Computed values

FeCo$_{5}$Ga$_{2}$ [I4/mmm], substitutional Al on the Ga site, sublattice concentration 1/8 | r2SCAN+rVV10 (remark: doubtful: it includes the strain energy of another functional's geometry) | substitution energy: -0.57 eV
cubic MgO$_{2}$, substitutional Ga on the Mg site, sublattice concentration 1/16 | r2SCAN+rVV10 | substitution energy: 4.16 eV
Pt$_{2}$Cu$_{3}$Al$_{4}$ [P2/m], substitutional Pd on the Cu site (next to 5 Al, 2 Cu and 3 Pt), sublattice concentration 1/12 | MS-PBEl (remark: doubtful: it includes the strain energy of another functional's geometry) | substitution energy: -1.19 eV
Ti$_{2}$Pt$_{2}$SSe$_{7}$ [P3m1], substitutional Te on the Se site (site 6 of 7), sublattice concentration 1/21 | r2SCAN+D3(BJ) | substitution energy: 0.70 eV
γ-Ti$_{3}$O$_{5}$, substitutional Ru on the Ti site (site 2 of 2), sublattice concentration 1/12 | HSE06 hybrid DFT (remark: doubtful: the cell isn't fully relaxed) | substitution energy: 2.80 eV
G-phase Ti$_{6}$Ni$_{7}$Al$_{16}$, substitutional Ge on the Al site (12-fold site), sublattice concentration 1/16 | MACE-MPA-0 (machine-learned potential) | substitution energy: 0.24 eV
Ba$_{3}$InSe$_{4}$Br [Fmmm], substitutional Cl on the Br site, sublattice concentration 1/4 | HSE06 hybrid DFT | substitution energy: -0.39 eV
4H-SnS$_{2}$, substitutional Cd on the Sn site, sublattice concentration 1/18 | BEEF-vdW | substitution energy: 2.10 eV
MgV$_{2}$P$_{2}$O$_{10}$ [C2/m], substitutional Fe on the vanadium site, sublattice concentration 1/6 | GGA-PBEsol (remark: doubtful: two programs disagree under PBEsol) | substitution energy: 4.02 eV
Ca$_{2}$Pt$_{4}$GaSi$_{3}$ [C222], substitutional In on the Si site (5-fold site), sublattice concentration 1/9 | r2SCAN meta-GGA (remark: doubtful) | substitution energy: 0.66 eV
SnGe$_{4}$Si [Pm], substitutional Pb on the Sn site (next to 3 Ge and 1 Si), sublattice concentration 1/4 | SCAN (remark: doubtful: it includes the strain energy of another functional's geometry) | substitution energy: 0.54 eV
CaMgZn$_{2}$Al$_{2}$ [P-3m1], substitutional Hg on the Zn site, sublattice concentration 1/12 | vdW-DF2 (remark: doubtful: it includes the strain energy of another functional's geometry) | substitution energy: -0.28 eV
MgAg$_{2}$InF$_{7}$ [Imma], substitutional Hg on the In site, sublattice concentration 1/4 | r2SCAN meta-GGA | substitution energy: 5.14 eV
Ti$_{3}$InN [R-3m], substitutional Ag on the Ti site, sublattice concentration 1/21 | HSE06 hybrid DFT | substitution energy: 1.65 eV
NaFeO$_{2}$ [Pc], substitutional F on the O site (site 2 of 2), sublattice concentration 1/16 | HSE06 hybrid DFT | substitution energy: -0.54 eV
Pb$_{4}$Hf$_{3}$TiO$_{12}$ [Pm], substitutional Sb on the Pb site (site 3 of 3), sublattice concentration 1/8 | HSE06 hybrid DFT | substitution energy: 1.40 eV